Relaxed structures from a DFT study of O on As's site in GaAlAs2 (P-4m2)

They can include metastable forms and reference structures, such as a clean host or a free molecule. Learned potentials proposed many of the starting structures, and made any amorphous part.

A periodic cell (Al12As23Ga12O, atomic moments summing to 0.5 μB), relaxed in r2SCAN with forces of up to 0.42 eV/Å left:
48
Lattice="-4.0142 -8.0284 -5.6691 4.0142 -8.0284 5.6691 -8.0284 4.0142 5.6691" pbc="T T T"
O -4.019 -5.948 -3.533
Al -2.376 -6.002 -2.859
Al -5.655 -5.996 -2.844
As -2.028 -12.05 -1.462
As -2.045 -8.018 -1.452
As -5.987 -8.006 -1.44
As -6.004 -4.013 -1.417
As -2.041 -4.007 -1.441
Ga -3.991 -12.065 0.018
Ga -4.009 -8.054 0.015
Ga -8.029 -4.002 -0.008
Ga -4.02 -3.972 0.018
As -3.984 -10.052 1.429
As 0.02 -10.07 1.405
As -8.037 -6.025 1.391
As -4.012 -6.017 1.41
As -0.013 -6.023 1.385
As -8.228 -2.015 1.446
As -0.019 -1.989 1.401
As -4.062 -1.993 1.452
Al -6.009 -10.04 2.8
Al -10.038 -6.004 2.813
Al -6.031 -6.019 2.81
Al -2.01 -6.022 2.831
Al -6.134 -2.011 2.814
Al -2.023 -1.992 2.846
Al -1.975 -10.038 2.853
As -5.987 -12.053 4.194
As -6 -8.042 4.214
As 1.986 -8.025 4.199
As -6.031 -4.021 4.224
As -1.988 -4.016 4.242
As -6.027 0.002 4.213
As -1.989 -8.025 4.258
Ga -8.027 -8.05 5.61
Ga -8.046 -4.021 5.626
Ga -4.005 -4.02 5.648
Ga -8.045 0.005 5.619
Ga -4.007 0.002 5.629
Ga -4.015 -8.06 5.671
Ga 0.021 -8.021 5.689
As -3.959 -6.033 7.069
As 0.21 -6.027 7.116
As -4.006 -2.007 7.056
Al -5.984 -6.037 8.478
Al -1.901 -6.037 8.454
Al -6.024 -2.003 8.457
Ga -4.007 -4.068 11.227
